DFT results

Task: estimate the r2SCAN meta-GGA result for Fe₆CoIn [P4/mmm].
Answer: formation enthalpy 0.03 eV per atom

Task: estimate the vdW-DF-cx result for monoclinic niobium ditelluride.
Answer: net magnetization 0.00 μB/atom